{"compound": "BiAu2AgBa4", "space_group": "R3m", "system": "75% unlike-species pairs, R3m ordering", "method": "HSE12s", "remark": "doubtful: it includes the strain energy of another functional's geometry", "energy relative to the ordered R-3m structure [meV atom⁻¹]": 0.605}
{"compound": "L10 PdAu", "space_group": "P4/mmm", "method": "vdW-DF-C09", "remark": "doubtful: it includes the strain energy of another functional's geometry", "energy relative to the ordered R-3m structure [meV atom⁻¹]": -16.06}